Calculated properties

r²SCAN gives Sn₂PtPd₅ in Pbam an electrons per atom (filled shells, Pd 4d) of 9.3, a band centre from the Fermi level (filled shells, Pd 4d) of -2.71 eV, an electrons per atom (filled shells, Pt 5d) of 9.1, a band centre from the Fermi level (filled shells, Pt 5d) of -2.96 eV, an electrons per atom (filled shells, Sn 5s) of 1.4 and a band centre from the Fermi level (filled shells, Sn 5s) of -7.48 eV.
r²SCAN gives Rh3PtGa2 in Pmc21 an electrons per atom (filled shells, Rh 4d) of 8.3, a band centre from the Fermi level (filled shells, Rh 4d) of -2.48 eV, an electrons per atom (filled shells, Pt 5d) of 8.9, a band centre from the Fermi level (filled shells, Pt 5d) of -3.59 eV, an electrons per atom (filled shells, Ga 4s) of 1.1 and a band centre from the Fermi level (filled shells, Ga 4s) of -7.41 eV.
r²SCAN predicts that B8O in Cm has an electrons per atom (filled shells, B 2p) of 2.1, a band centre from the valence band top (filled shells, B 2p) of -4.50 eV, an electrons per atom (filled shells, O 2p) of 4.6 and a band centre from the valence band top (filled shells, O 2p) of -7.26 eV.
r²SCAN+rVV10 predicts that InYI₆ in C2 has an electrons per atom (filled shells, Y 4d) of 1.7, an electrons per atom (filled shells, In 5s) of 1.0, a band centre from the valence band top (filled shells, In 5s) of -5.50 eV, an electrons per atom (filled shells, In 5p) of 1.7, an electrons per atom (filled shells, I 5p) of 5.2 and a band centre from the valence band top (filled shells, I 5p) of -1.42 eV.
r²SCAN+rVV10 predicts that Y₅Te₅Se₂ in C2/m has an electrons per atom (filled shells, Y 4d) of 1.9, an electrons per atom (filled shells, Te 5s) of 1.7, a band centre from the Fermi level (filled shells, Te 5s) of -12.28 eV, an electrons per atom (filled shells, Te 5p) of 4.6, a band centre from the Fermi level (filled shells, Te 5p) of -3.86 eV and an electrons per atom (filled shells, Se 4p) of 4.7.
r²SCAN gives HfZr3C3N in R3m an electrons per atom (filled shells, Hf 5d) of 2.8, a band centre from the Fermi level (filled shells, Hf 5d) of -4.03 eV, an electrons per atom (filled shells, Zr 4d) of 2.6, a band centre from the Fermi level (filled shells, Zr 4d) of -3.84 eV, an electrons per atom (filled shells, C 2p) of 3.3 and a band centre from the Fermi level (filled shells, C 2p) of -3.19 eV.
r²SCAN gives TlCuPu2S4 in Cmcm an electrons per atom (filled shells, Tl 6s) of 1.9, a band centre from the valence band top (filled shells, Tl 6s) of -4.92 eV, an electrons per atom (filled shells, Tl 6p) of 0.8, an electrons per atom (filled shells, Cu 3d) of 9.7, a band centre from the valence band top (filled shells, Cu 3d) of -2.42 eV and an electrons per atom (filled shells, Pu 6d) of 2.0.
r²SCAN+rVV10 predicts that Zn₂Au₂Sr₃Sb₄ in P-3m1 has an electrons per atom (filled shells, Au 5d) of 9.8, a band centre from the Fermi level (filled shells, Au 5d) of -5.27 eV, an electrons per atom (filled shells, Zn 3d) of 10, a band centre from the Fermi level (filled shells, Zn 3d) of -7.86 eV, an electrons per atom (filled shells, Sb 5s) of 1.8 and a band centre from the Fermi level (filled shells, Sb 5s) of -9.90 eV.
r²SCAN gives AlRhU in P-62m an electrons per atom (filled shells, U 6d) of 2.8, a band centre from the Fermi level (filled shells, U 6d) of -2.76 eV, an electrons per atom (filled shells, U 5f) of 2.9, a band centre from the Fermi level (filled shells, U 5f) of -0.86 eV, an electrons per atom (filled shells, Rh 4d) of 8.2 and a band centre from the Fermi level (filled shells, Rh 4d) of -3.17 eV.
r²SCAN predicts that PdRhBaSi₂ in I-4m2 has an electrons per atom (filled shells, Si 3p) of 3.0 and a band centre from the Fermi level (filled shells, Si 3p) of -3.29 eV.
r²SCAN predicts that CuLi₂F₆ in Pnnm has an electrons per atom (filled shells, Cu 3d) of 8.6, a band centre from the valence band top (filled shells, Cu 3d) of -4.21 eV, an electrons per atom (filled shells, F 2p) of 5.6 and a band centre from the valence band top (filled shells, F 2p) of -2.06 eV.
r²SCAN+rVV10 predicts that HfPoS in P3m1 has an electrons per atom (filled shells, Hf 5d) of 2.8, an electrons per atom (filled shells, Po 6p) of 4.2, a band centre from the Fermi level (filled shells, Po 6p) of -2.91 eV, an electrons per atom (filled shells, S 3p) of 4.6 and a band centre from the Fermi level (filled shells, S 3p) of -4.59 eV.
r²SCAN predicts that Zn₃Co₂Zr₃ in P-62m has an electrons per atom (filled shells, Zr 4d) of 3.4, a band centre from the Fermi level (filled shells, Zr 4d) of -2.17 eV, an electrons per atom (filled shells, Co 3d) of 7.9, a band centre from the Fermi level (filled shells, Co 3d) of -2.10 eV, an electrons per atom (filled shells, Zn 3d) of 9.9 and a band centre from the Fermi level (filled shells, Zn 3d) of -7.27 eV.
r²SCAN gives RhFeHfSc in P4mm an electrons per atom (filled shells, Sc 3d) of 1.8, a band centre from the Fermi level (filled shells, Sc 3d) of -2.11 eV, an electrons per atom (filled shells, Hf 5d) of 3.0, a band centre from the Fermi level (filled shells, Hf 5d) of -2.67 eV, an electrons per atom (filled shells, Fe 3d) of 7.0 and a band centre from the Fermi level (filled shells, Fe 3d) of -1.48 eV.
r²SCAN+rVV10 gives CuKCs₄O₂S in P4/mmm an electrons per atom (filled shells, Cs 5p) of 5.9, a band centre from the valence band top (filled shells, Cs 5p) of -9.34 eV, an electrons per atom (filled shells, K 3p) of 5.9, a band centre from the valence band top (filled shells, K 3p) of -15.14 eV, an electrons per atom (filled shells, Cu 3d) of 9.5 and a band centre from the valence band top (filled shells, Cu 3d) of -1.97 eV.
r²SCAN predicts that AlRh₃La₂Si₄ in P-4m2 has an electrons per atom (filled shells, Al 3p) of 2.1, a band centre from the Fermi level (filled shells, Al 3p) of -4.20 eV, an electrons per atom (filled shells, Si 3p) of 2.8 and a band centre from the Fermi level (filled shells, Si 3p) of -3.34 eV.
r²SCAN gives YOHSe in P2₁/m an electrons per atom (filled shells, Se 4p) of 4.8 and a band centre from the valence band top (filled shells, Se 4p) of -1.61 eV.
r²SCAN+rVV10 predicts that C20H16Br2CuN8S2 in P-1 has an electrons per atom (filled shells, Cu 3d) of 9.4, a band centre from the valence band top (filled shells, Cu 3d) of -2.49 eV, an electrons per atom (filled shells, C 2p) of 2.7, a band centre from the valence band top (filled shells, C 2p) of -5.23 eV, an electrons per atom (filled shells, N 2p) of 3.3 and a band centre from the valence band top (filled shells, N 2p) of -5.46 eV.
r²SCAN+rVV10 predicts that AuKBrCl₂ in C2/m has an electrons per atom (filled shells, K 3p) of 6.0, a band centre from the valence band top (filled shells, K 3p) of -12.30 eV, an electrons per atom (filled shells, Au 5d) of 9.3, a band centre from the valence band top (filled shells, Au 5d) of -2.85 eV, an electrons per atom (filled shells, Br 4p) of 5.5 and a band centre from the valence band top (filled shells, Br 4p) of -1.63 eV.
r²SCAN gives Pt₂Ni₃La in Cmmm an electrons per atom (filled shells, Pt 5d) of 9.0 and a band centre from the Fermi level (filled shells, Pt 5d) of -3.59 eV.
r²SCAN+rVV10 gives C14H15N3OS in P21 an electrons per atom (filled shells, C 2p) of 2.8, a band centre from the valence band top (filled shells, C 2p) of -5.46 eV, an electrons per atom (filled shells, H 1s) of 0.7, a band centre from the valence band top (filled shells, H 1s) of -6.07 eV, an electrons per atom (filled shells, O 2p) of 4.7 and a band centre from the valence band top (filled shells, O 2p) of -3.26 eV.
r²SCAN+rVV10 gives C₁₆H₁₄O₇ in P-1 an electrons per atom (filled shells, C 2p) of 2.5, a band centre from the valence band top (filled shells, C 2p) of -5.47 eV, an electrons per atom (filled shells, H 1s) of 0.7, a band centre from the valence band top (filled shells, H 1s) of -5.64 eV, an electrons per atom (filled shells, O 2p) of 4.3 and a band centre from the valence band top (filled shells, O 2p) of -4.50 eV.
r²SCAN predicts that InZn₁₆Sc₂ in R3m has an electrons per atom (filled shells, Sc 3d) of 2.4, a band centre from the Fermi level (filled shells, Sc 3d) of -1.70 eV, an electrons per atom (filled shells, Zn 3d) of 10, a band centre from the Fermi level (filled shells, Zn 3d) of -7.99 eV, an electrons per atom (filled shells, In 5s) of 1.6 and a band centre from the Fermi level (filled shells, In 5s) of -6.44 eV.
r²SCAN predicts that Rh₄CaO₈ in R-3m has an electrons per atom (filled shells, Rh 4d) of 7.2, a band centre from the Fermi level (filled shells, Rh 4d) of -2.75 eV, an electrons per atom (filled shells, O 2p) of 4.9 and a band centre from the Fermi level (filled shells, O 2p) of -4.25 eV.
r²SCAN+rVV10 predicts that Bi₂AuPdBa in P2₁/m has an electrons per atom (filled shells, Bi 6s) of 1.8, a band centre from the Fermi level (filled shells, Bi 6s) of -11.07 eV, an electrons per atom (filled shells, Bi 6p) of 3.7 and a band centre from the Fermi level (filled shells, Bi 6p) of -2.87 eV.
r²SCAN+rVV10 gives Bi₄InBa₂ in I4/mmm an electrons per atom (filled shells, Ba 5p) of 6.0, a band centre from the Fermi level (filled shells, Ba 5p) of -13.72 eV, an electrons per atom (filled shells, In 5s) of 1.8, a band centre from the Fermi level (filled shells, In 5s) of -4.71 eV, an electrons per atom (filled shells, In 5p) of 1.8 and an electrons per atom (filled shells, Bi 6s) of 1.9.
r²SCAN predicts that Zn₅CuTi₆ in Cmmm has an electrons per atom (filled shells, Ti 3d) of 3.1, a band centre from the Fermi level (filled shells, Ti 3d) of -1.60 eV, an electrons per atom (filled shells, Cu 3d) of 9.7, a band centre from the Fermi level (filled shells, Cu 3d) of -3.34 eV, an electrons per atom (filled shells, Zn 3d) of 9.9 and a band centre from the Fermi level (filled shells, Zn 3d) of -7.43 eV.
r²SCAN predicts that In₅TaTi₆ in Cmmm has an electrons per atom (filled shells, In 5p) of 2.5 and a band centre from the Fermi level (filled shells, In 5p) of -2.97 eV.
r²SCAN gives Rb₃InSi₅O₁₄H₂ in Cc an electrons per atom (filled shells, H 1s) of 0.3, a band centre from the valence band top (filled shells, H 1s) of -5.37 eV, an electrons per atom (filled shells, Si 3p) of 0.9, a band centre from the valence band top (filled shells, Si 3p) of -4.55 eV, an electrons per atom (filled shells, O 2p) of 5.2 and a band centre from the valence band top (filled shells, O 2p) of -2.53 eV.
r²SCAN predicts that Ag3CuSe2 in I4132 has an electrons per atom (filled shells, Ag 4d) of 9.9, a band centre from the valence band top (filled shells, Ag 4d) of -4.11 eV, an electrons per atom (filled shells, Cu 3d) of 9.7, a band centre from the valence band top (filled shells, Cu 3d) of -2.31 eV, an electrons per atom (filled shells, Se 4p) of 4.9 and a band centre from the valence band top (filled shells, Se 4p) of -3.31 eV.
r²SCAN+rVV10 predicts that C₂H₂Cl₂N₂PbS₂ in P2₁2₁2₁ has an electrons per atom (filled shells, Cl 3p) of 5.5 and a band centre from the valence band top (filled shells, Cl 3p) of -1.96 eV.
r²SCAN predicts that InYb₂LiGe₂ in Pnma has an electrons per atom (filled shells, In 5p) of 1.9, a band centre from the Fermi level (filled shells, In 5p) of -4.02 eV, an electrons per atom (filled shells, Ge 4s) of 1.3, a band centre from the Fermi level (filled shells, Ge 4s) of -8.80 eV, an electrons per atom (filled shells, Ge 4p) of 3.1 and a band centre from the Fermi level (filled shells, Ge 4p) of -2.65 eV.